Relaxed structures from a DFT study of a regular Si-N bond near the interface of nitrided SiO2 on Si(110)

They can include metastable forms and reference structures, such as a clean host or a free molecule. Learned potentials proposed many of the starting structures, and made any amorphous part.

A reaction's end (H6N8O68Si155), relaxed in r2SCAN:
237
Lattice="10.8886 0 0 0 11.5491 0 -0.726 -0.4287 31.4864" pbc="T T T"
Si 1.329 7.774 0.536
Si 2.543 5.647 0.686
Si 7.756 1.773 0.864
Si 7.964 5.515 0.942
Si 6.674 7.492 0.917
Si 2.813 9.535 0.878
Si 6.544 11.341 0.922
Si 7.961 9.452 1.019
Si 1.252 11.35 0.971
Si 2.358 1.889 1.069
Si 1.089 3.86 1.09
Si 6.508 3.698 1.159
Si 10.785 7.614 2.597
Si 9.328 1.776 2.692
Si 3.834 5.71 2.732
Si 9.356 5.713 2.815
Si 5.305 7.537 2.841
Si 3.797 1.768 2.94
Si 10.61 3.75 2.929
Si 3.966 9.473 2.889
Si 9.361 9.492 2.889
Si 5.226 11.425 2.867
Si 10.735 11.412 2.868
Si 5.106 3.734 2.973
Si 1.142 7.586 4.643
Si 7.983 1.802 4.665
Si 2.493 5.668 4.679
Si 7.982 5.678 4.745
Si 2.519 9.486 4.744
Si 6.632 11.433 4.75
Si 1.154 3.723 4.786
Si 6.618 3.74 4.768
Si 6.618 7.574 4.779
Si 7.981 9.493 4.792
Si 1.158 11.414 4.809
Si 2.495 1.788 4.86
Si 9.327 1.804 6.626
Si 3.876 5.651 6.614
Si 10.688 7.58 6.613
Si 3.904 1.802 6.728
Si 5.26 3.734 6.687
Si 10.689 3.728 6.696
Si 9.334 5.653 6.674
Si 5.238 7.574 6.675
Si 3.884 9.499 6.668
Si 9.323 9.495 6.715
Si 5.258 11.42 6.679
Si 10.676 11.418 6.706
Si 2.534 1.798 8.639
Si 7.967 1.799 8.564
Si 1.171 3.721 8.603
Si 6.614 3.73 8.601
Si 2.525 5.649 8.551
Si 7.975 5.654 8.602
Si 1.164 7.574 8.552
Si 6.602 7.569 8.598
Si 2.523 9.501 8.588
Si 7.963 9.492 8.631
Si 1.165 11.426 8.613
Si 6.608 11.419 8.615
Si -0.196 -0.128 10.528
Si 9.334 1.794 10.491
Si -0.191 3.72 10.516
Si 5.249 3.726 10.51
Si 3.882 5.647 10.48
Si 9.338 5.649 10.529
Si -0.189 7.575 10.501
Si 5.241 7.573 10.51
Si 3.883 9.497 10.512
Si 9.334 9.495 10.548
Si 5.249 -0.132 10.551
Si 3.895 1.796 10.556
Si 1.17 -0.128 12.445
Si 7.966 1.785 12.41
Si 1.168 3.712 12.435
Si 6.617 3.715 12.416
Si 2.524 5.648 12.403
Si 1.167 7.575 12.435
Si 6.608 7.578 12.426
Si 2.529 9.502 12.437
Si 6.613 -0.135 12.485
Si 2.538 1.785 12.48
Si 7.968 5.654 12.454
Si 7.978 9.492 12.481
Si 9.309 1.762 14.337
Si -0.247 3.704 14.313
Si 5.233 3.698 14.307
Si 3.92 5.645 14.293
Si 5.251 7.599 14.339
Si 3.905 9.526 14.349
Si -0.195 -0.134 14.357
Si 3.893 1.758 14.418
Si 9.331 5.656 14.385
Si -0.185 7.576 14.378
Si 9.35 9.501 14.407
Si 5.297 -0.143 14.458
Si 1.123 3.706 16.189
Si 6.621 3.691 16.176
Si 2.514 5.602 16.153
Si 1.282 7.586 16.227
Si 6.681 7.647 16.208
Si 1.089 -0.153 16.324
Si 2.446 1.776 16.292
Si 7.946 1.765 16.259
Si 7.904 5.664 16.273
Si 2.554 9.547 16.261
Si 8.098 9.509 16.409
Si 6.622 -0.192 16.46
Si 3.978 5.641 17.948
Si 5.243 7.571 18.005
Si 5.295 3.7 18.069
Si -0.284 3.775 18.053
Si 9.379 5.734 18.072
Si 3.799 1.729 18.208
Si 9.279 1.836 18.175
Si 0.002 7.491 18.158
Si -0.257 -0.072 18.306
Si 3.796 9.366 18.253
Si 5.119 -0.145 18.355
H 2.93 3.621 18.417
Si 9.486 9.373 18.388
H 2.268 3.735 18.747
O 6.368 4.012 19.318
H 8.401 1.893 19.379
O 0.663 4.057 19.383
O 3.233 5.891 19.405
O 5.965 7.466 19.479
O 2.74 8.907 19.452
O 0.718 0.255 19.59
O 9.047 5.928 19.706
N 0.638 7.084 19.779
O 8.617 9.03 19.756
O 5.658 0.383 19.883
N 3.182 1.381 19.872
Si 1.834 8.074 20.539
Si 1.675 1.052 20.613
Si 4.629 1.275 20.825
Si 10.256 6.339 20.752
Si 5.995 4.042 20.906
Si 0.963 3.93 20.973
Si 3.427 5.696 21.005
O 4.953 2.838 21.098
Si 5.907 7.136 21.056
O 0.906 2.342 21.269
N 5.172 5.546 21.318
Si 8.527 8.471 21.286
O 2.462 4.442 21.377
O 1.087 9.247 21.387
O 7.412 7.327 21.541
O 7.321 3.58 21.733
N -0.274 4.907 21.669
N 2.804 7.164 21.695
O 9.819 7.582 21.711
O 2.005 0.117 21.877
O 5.125 8.298 21.882
O 8.278 9.783 22.174
O 4.665 0.653 22.309
O 8.23 0.925 22.353
Si 1.699 10.231 22.508
Si 7.784 2.441 22.82
Si 3.787 8.128 22.779
O 3.065 9.547 23.047
Si 8.032 11.036 23.142
Si 9.973 4.524 23.224
O 9.144 3.117 23.415
Si 5.493 0.76 23.697
O 6.45 2.115 23.748
O 8.96 5.679 23.712
O 0.658 10.445 23.691
O 6.524 11.052 23.749
O 0.458 4.462 24.096
O 4.204 7.571 24.247
O 9.047 10.855 24.378
O 6.731 6.882 24.529
O 4.388 0.676 24.887
Si -0.34 10.638 24.916
Si 8.135 6.211 25.002
Si 5.307 6.992 25.288
O 0.775 6.835 25.393
Si 0.912 5.201 25.451
O 4.81 5.525 25.697
O 9.03 7.366 25.69
O 0.038 0.427 25.751
O 2.38 4.651 25.858
H 7.847 5.114 25.933
O -0.184 9.331 25.868
Si -0.369 7.747 26.158
Si 4.12 -0.07 26.301
O 4.947 10.113 26.291
O -0.253 4.787 26.5
Si 3.823 4.69 26.63
O 5.521 7.738 26.723
O 2.593 11.07 26.715
O 4.636 3.295 26.834
Si -0.448 0.814 27.245
O 8.956 0.165 27.39
Si 5.603 9.186 27.429
O 4.721 0.814 27.504
O -0.46 2.395 27.494
O 7.127 9.686 27.643
O -0.265 7.457 27.747
Si -0.198 3.942 27.858
Si 4.841 2.297 28.097
O 3.576 5.325 28.105
Si 1.881 10.744 28.151
O 0.598 0.155 28.302
O 1.484 9.199 28.414
Si 8.194 10.662 28.354
O 1.26 4.167 28.498
O 9.593 4.547 28.878
O 4.79 9.228 28.859
O 6.203 2.285 28.973
Si 0.697 7.881 28.969
O 9.335 9.723 29.009
O 3.635 2.702 29.076
Si 2.318 5.219 29.132
O 1.768 6.72 29.256
O 2.949 11.064 29.344
O 7.435 -0.013 29.482
O 8.603 2.381 29.79
Si 7.254 1.523 29.976
Si 3.985 10.012 30.046
Si 9.123 3.837 30.251
H 2.724 0.979 30.522
N -0.115 8.022 30.497
Si 9.665 9.34 30.54
Si 3.439 3.104 30.63
N 2.65 4.648 30.715
O 8.059 4.788 31.01
O 3.112 9.059 31.036
O 4.969 10.886 30.979
N 2.641 1.731 31.2
O -0.502 3.526 31.183
H 5.073 7.095 31.196
O 8.271 8.938 31.229
O -0.569 10.661 31.232
O 4.892 3.357 31.271

A reaction's end (H6N8O68Si155), relaxed in r2SCAN:
237
Lattice="10.8886 0 0 0 11.5491 0 -0.726 -0.4287 31.4864" pbc="T T T"
Si 1.338 7.773 0.566
Si 2.554 5.65 0.679
Si 7.751 1.766 0.846
Si 7.986 5.51 0.913
Si 6.693 7.49 0.903
Si 2.826 9.527 0.895
Si 6.546 11.332 0.924
Si 2.375 1.891 1.044
Si 7.97 9.453 1.028
Si 1.274 11.353 0.971
Si 6.523 3.703 1.149
Si 1.103 3.862 1.062
Si 10.794 7.627 2.601
Si 9.336 1.789 2.669
Si 3.85 5.727 2.717
Si 9.371 5.726 2.79
Si 5.321 7.552 2.826
Si 3.809 1.791 2.916
Si 10.621 3.761 2.899
Si 3.984 9.491 2.895
Si 9.378 9.51 2.887
Si 5.232 11.445 2.862
Si 10.749 11.431 2.861
Si 5.121 3.754 2.962
Si 7.998 1.832 4.647
Si 1.157 7.613 4.636
Si 2.506 5.696 4.661
Si 7.996 5.707 4.719
Si 2.529 9.515 4.737
Si 6.647 11.465 4.734
Si 2.505 1.821 4.829
Si 1.165 3.753 4.757
Si 6.634 3.769 4.75
Si 6.634 7.603 4.761
Si 7.992 9.524 4.781
Si 1.171 11.446 4.801
Si 9.34 1.849 6.607
Si 3.891 5.693 6.592
Si 9.346 5.697 6.645
Si 10.7 7.623 6.597
Si 5.272 -0.084 6.657
Si 10.686 -0.087 6.696
Si 3.919 1.846 6.685
Si 5.275 3.778 6.665
Si 10.7 3.774 6.666
Si 5.251 7.617 6.655
Si 3.899 9.544 6.652
Si 9.336 9.538 6.699
Si 7.982 1.856 8.544
Si 2.54 5.707 8.527
Si 1.181 7.632 8.529
Si 1.178 -0.067 8.6
Si 6.625 -0.072 8.589
Si 2.543 1.855 8.58
Si 1.184 3.781 8.568
Si 6.63 3.789 8.576
Si 7.986 5.715 8.57
Si 6.613 7.627 8.578
Si 7.976 9.549 8.612
Si 2.536 9.56 8.567
Si -0.181 -0.06 10.522
Si 5.263 -0.06 10.517
Si 3.909 1.866 10.476
Si 9.351 1.864 10.47
Si -0.181 3.794 10.476
Si 5.26 3.799 10.479
Si 3.892 5.721 10.457
Si 9.354 5.726 10.488
Si -0.171 7.648 10.473
Si 5.25 7.647 10.491
Si 3.896 9.571 10.487
Si 9.35 9.564 10.525
Si 6.633 -0.053 12.445
Si 1.177 -0.047 12.449
Si 2.542 1.869 12.37
Si 7.983 1.867 12.387
Si 1.176 3.798 12.391
Si 6.639 3.803 12.377
Si 2.533 5.736 12.379
Si 7.979 5.747 12.404
Si 1.18 7.671 12.41
Si 6.62 7.668 12.404
Si 2.549 9.591 12.414
Si 7.995 9.579 12.456
Si 3.924 1.853 14.25
Si 9.315 1.853 14.324
Si -0.256 3.806 14.258
Si 5.263 3.797 14.266
Si 3.943 5.739 14.262
Si 9.35 5.771 14.319
Si -0.185 7.696 14.343
Si 5.276 7.689 14.329
Si 3.93 9.621 14.323
Si -0.18 -0.036 14.39
Si 5.316 -0.042 14.41
Si 9.334 9.615 14.406
Si 2.475 1.888 16.061
Si 1.151 3.799 16.095
Si 6.689 3.829 16.119
Si 2.509 5.704 16.1
Si 7.976 5.776 16.229
Si 1.291 7.695 16.177
Si 6.685 7.735 16.223
Si 2.556 9.655 16.219
Si 7.969 1.874 16.264
Si 1.115 -0.029 16.376
Si 8.055 9.635 16.41
Si 6.569 -0.043 16.465
Si 3.833 2.083 17.898
Si 3.933 5.75 17.913
Si -0.128 3.821 18.034
Si 5.329 3.888 17.958
Si 9.485 5.774 18.01
Si 5.206 7.678 18.003
Si 0.021 7.596 18.108
Si 9.333 1.95 18.173
Si 3.775 9.505 18.217
Si 4.981 0.078 18.344
Si -0.256 0.014 18.409
Si 9.467 9.453 18.367
H 2.854 2.426 18.948
O 0.906 3.993 19.317
O 6.272 3.983 19.329
H 8.463 2.079 19.378
O 3.189 5.849 19.381
O 2.714 9.068 19.442
O 5.896 7.471 19.476
O 9.09 5.997 19.623
N 0.664 7.181 19.729
O 8.586 9.063 19.718
O 0.539 0.276 19.832
O 5.55 0.433 19.883
H 3.046 11.26 20.234
Si 1.842 8.17 20.517
N 3.018 0.641 20.646
Si 10.282 6.414 20.683
Si 5.816 3.947 20.893
Si 1.025 3.974 20.93
Si 4.587 1.166 21.003
O 4.667 2.795 20.981
Si 3.41 5.749 20.987
Si 5.909 7.091 21.042
Si 1.39 0.917 21.057
Si 8.483 8.467 21.235
N 5.128 5.523 21.309
O 0.943 2.429 21.401
O 2.462 4.527 21.449
O 1.071 9.278 21.427
O 7.438 7.247 21.456
N -0.254 4.96 21.554
N 2.845 7.259 21.633
O 9.817 7.638 21.654
O 7.09 3.418 21.754
O 5.209 8.284 21.9
O 8.113 9.747 22.131
O 1.167 0.097 22.441
O 8.199 0.895 22.359
O 5.045 0.707 22.461
Si 3.829 8.217 22.731
Si 1.577 10.11 22.716
Si 7.784 2.414 22.843
O 3.147 9.687 22.88
Si 9.98 4.577 23.106
Si 8.086 10.995 23.14
O 9.168 3.16 23.245
O 8.942 5.711 23.609
Si 5.698 0.77 23.919
O 6.645 2.123 24.005
O 0.444 4.532 24.007
O 6.71 11.049 24.013
O 0.865 9.764 24.104
O 4.177 7.675 24.229
O 9.295 10.757 24.156
O 6.676 6.833 24.478
Si 8.042 6.06 24.918
O 4.479 0.682 24.988
Si -0.303 10.385 25.02
Si 5.259 7.002 25.246
Si 0.86 5.165 25.426
O 0.669 6.795 25.482
H 7.687 4.832 25.64
O 4.707 5.547 25.625
O 0.095 0.212 25.787
O 2.326 4.605 25.831
O 8.898 7.06 25.848
O -0.55 9.19 26.082
Si -0.537 7.584 26.289
Si 4.146 -0.084 26.38
O -0.301 4.644 26.428
O 4.98 10.108 26.36
Si 3.776 4.681 26.591
O 5.511 7.707 26.697
O 4.633 3.308 26.814
O 2.617 11.034 26.753
Si -0.424 0.706 27.242
O 8.955 0.11 27.369
O -0.41 2.293 27.457
Si 5.621 9.127 27.455
O 4.713 0.82 27.581
O 7.154 9.595 27.671
Si -0.209 3.852 27.815
O -0.347 7.306 27.87
Si 4.86 2.33 28.095
O 3.529 5.326 28.062
Si 1.88 10.671 28.169
O 0.6 0.084 28.341
O 1.444 9.125 28.37
Si 8.198 10.618 28.351
O 1.23 4.154 28.472
O 9.556 4.449 28.812
O 4.81 9.155 28.886
O 6.237 2.323 28.956
Si 0.67 7.83 29.004
O 9.353 9.716 29.03
O 3.654 2.744 29.067
Si 2.295 5.194 29.117
O 1.762 6.694 29.296
O 7.407 -0.03 29.438
O 2.941 10.973 29.367
O 8.64 2.312 29.824
Si 7.254 1.503 29.957
Si 4.001 9.947 30.065
Si 9.133 3.798 30.225
H 2.757 0.964 30.505
N -0.107 8.025 30.538
Si 3.451 3.109 30.626
Si 9.676 9.343 30.563
N 2.641 4.636 30.703
O 8.069 4.756 30.978
O 4.974 10.85 30.98
O -0.467 3.554 31.143
O 3.133 9.001 31.063
N 2.667 1.72 31.177
H 5.097 7.105 31.179
O 8.273 8.95 31.234
O -0.56 10.668 31.246
O 4.9 3.374 31.268

A reaction's end (H6N8O68Si155), relaxed in HSE06:
237
Lattice="10.8886 0 0 0 11.5491 0 -0.726 -0.4287 31.4864" pbc="T T T"
Si 1.332 7.777 0.551
Si 2.539 5.649 0.7
Si 7.743 1.767 0.877
Si 6.683 7.492 0.94
Si 2.816 9.535 0.897
Si 6.543 11.329 0.941
Si 7.966 5.513 0.954
Si 7.969 9.448 1.05
Si 1.258 11.351 0.998
Si 2.361 1.893 1.078
Si 1.086 3.862 1.102
Si 6.507 3.698 1.177
Si 10.789 7.613 2.61
Si 9.324 1.775 2.7
Si 3.835 5.711 2.743
Si 9.359 5.713 2.826
Si 3.8 1.771 2.948
Si 10.608 3.747 2.942
Si 5.308 7.535 2.857
Si 3.97 9.471 2.906
Si 9.369 9.492 2.913
Si 5.224 11.424 2.883
Si 10.735 11.416 2.887
Si 5.108 3.738 2.992
Si 7.984 1.803 4.673
Si 2.493 5.667 4.687
Si 1.143 7.584 4.653
Si 1.155 3.722 4.794
Si 6.621 3.741 4.78
Si 7.985 5.678 4.753
Si 6.62 7.572 4.791
Si 2.518 9.485 4.753
Si 7.981 9.492 4.806
Si 1.161 11.416 4.822
Si 6.634 11.433 4.76
Si 2.497 1.789 4.866
Si 9.328 1.804 6.629
Si 3.878 5.65 6.617
Si 10.687 7.58 6.618
Si 3.907 1.803 6.731
Si 5.261 3.735 6.693
Si 10.689 3.728 6.7
Si 9.336 5.652 6.679
Si 5.238 7.573 6.682
Si 3.886 9.499 6.672
Si 9.324 9.495 6.723
Si 5.258 11.42 6.684
Si 10.675 11.419 6.713
Si 2.534 1.798 8.637
Si 7.967 1.798 8.563
Si 1.172 3.721 8.603
Si 6.616 3.73 8.603
Si 2.525 5.649 8.55
Si 7.975 5.654 8.603
Si 1.165 7.574 8.552
Si 6.604 7.569 8.6
Si 2.523 9.501 8.588
Si 7.962 9.492 8.634
Si 1.167 11.426 8.614
Si 6.609 11.419 8.616
Si -0.196 -0.128 10.526
Si 5.248 -0.133 10.548
Si 9.335 1.794 10.485
Si -0.191 3.719 10.512
Si 5.247 3.727 10.507
Si 3.881 5.647 10.475
Si 9.34 5.649 10.525
Si -0.189 7.574 10.497
Si 5.24 7.572 10.507
Si 3.884 9.496 10.508
Si 9.336 9.495 10.545
Si 3.896 1.796 10.552
Si 1.171 -0.128 12.439
Si 7.965 1.785 12.398
Si 1.169 3.712 12.428
Si 6.618 3.715 12.408
Si 2.522 5.648 12.393
Si 7.968 5.654 12.446
Si 1.166 7.575 12.429
Si 6.609 7.578 12.418
Si 2.529 9.502 12.429
Si 6.614 -0.135 12.476
Si 2.538 1.785 12.472
Si 7.977 9.493 12.472
Si -0.198 -0.134 14.345
Si 9.306 1.761 14.321
Si -0.25 3.703 14.301
Si 5.233 3.699 14.296
Si 3.923 5.646 14.277
Si 5.254 7.599 14.329
Si 3.908 9.525 14.335
Si 5.298 -0.143 14.447
Si 3.897 1.758 14.404
Si 9.33 5.654 14.374
Si -0.19 7.576 14.367
Si 9.347 9.502 14.395
Si 2.513 5.604 16.129
Si 7.942 1.763 16.237
Si 1.127 3.706 16.171
Si 6.62 3.69 16.165
Si 1.282 7.587 16.208
Si 6.683 7.644 16.196
Si 2.549 9.549 16.239
Si 1.089 -0.151 16.306
Si 2.447 1.775 16.27
Si 7.907 5.661 16.261
Si 6.616 -0.191 16.449
Si 8.094 9.51 16.395
Si 3.973 5.634 17.928
Si -0.272 3.772 18.039
Si 5.233 7.568 17.983
Si 9.281 1.839 18.143
Si 5.286 3.694 18.053
Si 9.394 5.732 18.053
Si 0.006 7.495 18.142
Si 3.79 1.734 18.195
H 2.829 3.642 18.211
Si 3.788 9.366 18.227
Si -0.256 -0.064 18.283
Si 5.103 -0.142 18.34
Si 9.49 9.378 18.363
H 2.287 3.769 18.712
H 8.408 1.893 19.348
O 6.356 4.005 19.299
O 0.661 4.037 19.38
O 3.229 5.873 19.385
O 2.736 8.903 19.425
O 5.942 7.472 19.459
O 0.702 0.28 19.573
O 9.061 5.923 19.683
O 8.621 9.041 19.728
N 0.64 7.086 19.76
O 5.632 0.378 19.868
N 3.169 1.394 19.854
Si 1.84 8.073 20.518
Si 1.666 1.059 20.601
Si 10.26 6.343 20.732
Si 4.614 1.278 20.809
Si 5.987 4.038 20.885
Si 0.962 3.932 20.968
Si 3.428 5.695 20.984
Si 5.902 7.136 21.032
O 4.942 2.84 21.074
O 0.913 2.347 21.274
N 5.171 5.546 21.292
Si 8.524 8.478 21.253
O 2.458 4.451 21.367
O 1.096 9.241 21.371
O 7.409 7.335 21.501
O 7.306 3.571 21.713
N -0.27 4.918 21.661
N 2.814 7.166 21.669
O 9.812 7.589 21.679
O 2.001 0.11 21.849
O 5.13 8.291 21.869
O 8.273 9.79 22.138
O 4.662 0.668 22.298
O 8.232 0.931 22.334
Si 1.703 10.228 22.489
Si 7.78 2.442 22.802
Si 3.792 8.127 22.759
O 3.07 9.545 23.021
Si 8.035 11.039 23.112
Si 9.966 4.532 23.213
O 9.134 3.128 23.389
Si 5.497 0.761 23.681
O 6.455 2.112 23.736
O 8.952 5.682 23.707
O 0.673 10.443 23.679
O 6.53 11.056 23.72
O 0.441 4.465 24.096
O 4.209 7.583 24.23
O 9.057 10.849 24.339
O 6.724 6.87 24.546
O 4.404 0.666 24.881
Si -0.339 10.622 24.893
Si 8.127 6.192 25.004
Si 5.295 7.003 25.287
O 0.764 6.811 25.42
Si 0.899 5.179 25.462
O 0.033 0.4 25.746
O 4.772 5.551 25.701
O 9.022 7.333 25.709
O -0.198 9.305 25.83
O 2.366 4.628 25.864
H 7.841 5.079 25.916
Si -0.381 7.733 26.164
Si 4.135 -0.06 26.305
O 4.998 10.15 26.326
O -0.258 4.749 26.51
Si 3.804 4.704 26.639
O 5.505 7.756 26.717
O 2.618 11.043 26.717
O 4.649 3.333 26.856
Si -0.44 0.785 27.242
O 8.968 0.133 27.396
O 4.692 0.856 27.497
O -0.459 2.363 27.506
Si 5.613 9.185 27.451
O 7.141 9.655 27.688
O -0.28 7.479 27.758
Si -0.203 3.91 27.869
Si 4.84 2.325 28.109
O 3.541 5.34 28.107
Si 1.902 10.724 28.15
O 0.618 0.133 28.287
O 1.496 9.184 28.423
Si 8.2 10.652 28.376
O 1.248 4.146 28.516
O 9.586 4.52 28.884
O 4.792 9.216 28.873
O 6.197 2.285 28.987
Si 0.686 7.883 28.982
O 9.339 9.73 29.048
O 3.64 2.731 29.093
Si 2.296 5.209 29.144
O 1.729 6.7 29.273
O 2.96 11.049 29.349
O 7.437 -0.003 29.481
O 8.591 2.384 29.826
Si 7.245 1.523 29.989
Si 3.988 9.999 30.06
Si 9.118 3.839 30.268
H 2.715 0.986 30.523
N -0.11 8.028 30.518
Si 3.434 3.113 30.647
Si 9.671 9.343 30.574
N 2.64 4.652 30.729
O 8.06 4.798 31.022
O 4.976 10.859 30.997
O 3.108 9.06 31.054
N 2.633 1.736 31.203
O -0.511 3.536 31.204
H 5.088 7.105 31.217
O 4.878 3.361 31.302
O 8.283 8.938 31.266
O -0.561 10.659 31.265

A reaction's end (H6N8O68Si155), relaxed in HSE06:
237
Lattice="10.8886 0 0 0 11.5491 0 -0.726 -0.4287 31.4864" pbc="T T T"
Si 1.34 7.769 0.585
Si 2.547 5.646 0.697
Si 7.739 1.754 0.862
Si 7.988 5.504 0.929
Si 6.701 7.485 0.929
Si 2.828 9.52 0.918
Si 6.545 11.316 0.946
Si 1.281 11.347 1.002
Si 2.379 1.888 1.057
Si 1.099 3.855 1.08
Si 7.977 9.445 1.061
Si 6.523 3.698 1.171
Si 10.798 7.621 2.617
Si 9.331 1.781 2.68
Si 3.85 5.721 2.731
Si 9.374 5.72 2.805
Si 5.323 7.544 2.844
Si 3.814 1.788 2.927
Si 10.618 3.752 2.917
Si 3.988 9.482 2.915
Si 9.386 9.504 2.914
Si 5.232 11.438 2.881
Si 10.749 11.429 2.883
Si 5.123 3.751 2.983
Si 1.159 7.606 4.649
Si 7.999 1.827 4.657
Si 2.507 5.69 4.672
Si 7.999 5.701 4.73
Si 2.529 9.509 4.75
Si 6.65 11.458 4.747
Si 2.508 1.816 4.837
Si 1.167 3.746 4.769
Si 6.638 3.764 4.766
Si 6.637 7.595 4.776
Si 7.993 9.517 4.797
Si 1.174 11.442 4.816
Si 9.343 1.843 6.613
Si 3.894 5.686 6.599
Si 10.701 7.617 6.605
Si 5.273 -0.09 6.665
Si 10.687 -0.092 6.705
Si 3.923 1.841 6.69
Si 5.277 3.773 6.674
Si 10.701 3.768 6.674
Si 9.35 5.691 6.653
Si 5.251 7.611 6.665
Si 3.902 9.538 6.659
Si 9.339 9.532 6.71
Si 7.983 1.851 8.546
Si 2.541 5.701 8.528
Si 1.183 7.626 8.532
Si 1.181 -0.072 8.604
Si 6.627 -0.078 8.593
Si 2.545 1.849 8.58
Si 1.187 3.775 8.571
Si 6.633 3.783 8.581
Si 7.988 5.709 8.573
Si 6.616 7.621 8.582
Si 7.976 9.543 8.617
Si 2.537 9.554 8.57
Si -0.18 -0.065 10.522
Si 5.264 -0.066 10.516
Si 3.912 1.861 10.473
Si 9.354 1.859 10.466
Si -0.179 3.788 10.476
Si 5.26 3.793 10.478
Si 3.894 5.715 10.455
Si 9.357 5.72 10.487
Si -0.169 7.642 10.472
Si 5.251 7.64 10.49
Si 3.899 9.565 10.485
Si 9.353 9.558 10.525
Si 1.181 -0.053 12.444
Si 6.636 -0.059 12.44
Si 2.543 1.863 12.361
Si 7.983 1.861 12.378
Si 1.179 3.792 12.387
Si 6.642 3.797 12.37
Si 2.534 5.73 12.373
Si 7.981 5.741 12.398
Si 1.183 7.665 12.405
Si 6.623 7.662 12.399
Si 2.55 9.584 12.407
Si 7.997 9.573 12.45
Si 3.929 1.846 14.235
Si 3.947 5.733 14.25
Si 9.316 1.846 14.309
Si -0.254 3.799 14.251
Si 5.264 3.791 14.256
Si 9.354 5.765 14.309
Si -0.184 7.69 14.332
Si 5.278 7.683 14.32
Si 3.932 9.615 14.312
Si -0.18 -0.041 14.378
Si 5.317 -0.049 14.401
Si 9.336 9.61 14.396
Si 2.481 1.881 16.042
Si 1.158 3.791 16.084
Si 6.696 3.825 16.103
Si 2.511 5.698 16.082
Si 7.967 1.865 16.241
Si 7.981 5.771 16.214
Si 1.293 7.688 16.162
Si 6.69 7.729 16.209
Si 2.551 9.651 16.199
Si 1.117 -0.032 16.359
Si 8.055 9.631 16.395
Si 6.568 -0.051 16.453
Si 3.84 2.075 17.876
Si 5.333 3.879 17.937
Si 3.935 5.741 17.893
Si -0.127 3.812 18.017
Si 9.495 5.768 17.992
Si 5.2 7.673 17.981
Si 9.333 1.943 18.142
Si 0.024 7.59 18.094
Si 3.769 9.497 18.193
Si 4.978 0.069 18.33
Si 9.472 9.451 18.344
Si -0.255 0.013 18.387
H 2.86 2.427 18.919
H 8.462 2.068 19.345
O 0.883 3.977 19.314
O 6.271 3.976 19.307
O 3.191 5.838 19.358
O 2.713 9.055 19.415
O 5.872 7.48 19.46
O 9.104 5.981 19.603
N 0.666 7.174 19.711
O 8.593 9.069 19.694
O 0.528 0.284 19.811
O 5.536 0.418 19.872
H 3.033 -0.262 20.159
Si 1.848 8.16 20.495
N 3.007 0.65 20.605
Si 10.285 6.408 20.665
O 4.665 2.791 20.947
Si 5.814 3.94 20.868
Si 1.018 3.969 20.924
Si 1.384 0.916 21.036
Si 4.574 1.165 20.981
Si 3.41 5.74 20.961
Si 5.902 7.089 21.02
Si 8.483 8.469 21.205
N 5.129 5.517 21.281
O 0.941 2.425 21.395
O 2.458 4.526 21.427
O 7.432 7.257 21.419
O 1.079 9.266 21.405
N -0.252 4.963 21.554
N 2.851 7.251 21.609
O 9.81 7.634 21.625
O 7.077 3.405 21.736
O 5.206 8.27 21.894
O 8.129 9.75 22.105
O 8.2 0.894 22.345
O 1.178 0.087 22.413
O 5.004 0.724 22.452
Si 3.825 8.203 22.719
Si 1.574 10.099 22.694
Si 7.776 2.409 22.826
O 3.135 9.665 22.873
Si 9.97 4.579 23.103
Si 8.081 10.992 23.117
O 9.152 3.166 23.227
O 8.932 5.709 23.611
Si 5.686 0.764 23.897
O 6.639 2.11 23.984
O 0.424 4.526 24.016
O 6.693 11.04 23.963
O 0.84 9.763 24.072
O 4.178 7.67 24.217
O 9.272 10.755 24.153
O 6.67 6.822 24.498
Si 8.035 6.044 24.924
O 4.486 0.665 24.985
Si -0.32 10.37 25.002
Si 5.249 7.008 25.251
Si 0.847 5.141 25.44
O 0.658 6.767 25.509
H 7.681 4.808 25.632
O 4.679 5.565 25.64
O 0.086 0.187 25.782
O 2.317 4.588 25.837
O 8.893 7.029 25.865
O -0.559 9.165 26.051
Si -0.548 7.567 26.298
Si 4.155 -0.082 26.386
O -0.3 4.604 26.445
O 5.037 10.144 26.402
Si 3.758 4.692 26.605
O 5.494 7.725 26.694
O 4.639 3.339 26.838
O 2.639 10.988 26.753
Si -0.418 0.675 27.242
O 8.965 0.075 27.381
O -0.413 2.259 27.474
Si 5.632 9.123 27.482
O 4.668 0.856 27.578
O 7.168 9.559 27.723
Si -0.21 3.817 27.832
O -0.368 7.324 27.883
Si 4.85 2.351 28.11
O 3.496 5.336 28.07
Si 1.898 10.642 28.17
O 0.621 0.057 28.325
O 1.452 9.102 28.386
Si 8.204 10.604 28.378
O 1.224 4.121 28.492
O 9.559 4.422 28.826
O 4.811 9.137 28.905
O 6.223 2.313 28.971
Si 0.655 7.823 29.02
O 3.655 2.772 29.088
Si 2.275 5.176 29.133
O 9.359 9.721 29.073
O 1.718 6.664 29.316
O 7.407 -0.025 29.442
O 2.95 10.952 29.372
O 8.619 2.316 29.857
Si 7.241 1.499 29.972
Si 4.003 9.93 30.083
Si 9.127 3.795 30.246
H 2.744 0.966 30.507
Si 3.444 3.111 30.648
N -0.105 8.022 30.563
Si 9.682 9.341 30.6
N 2.631 4.634 30.722
O 8.071 4.763 30.995
O 4.981 10.819 31.002
O 3.128 8.996 31.084
N 2.659 1.717 31.184
O -0.48 3.547 31.17
H 5.112 7.11 31.202
O 4.886 3.369 31.303
O 8.283 8.948 31.274
O -0.55 10.659 31.282
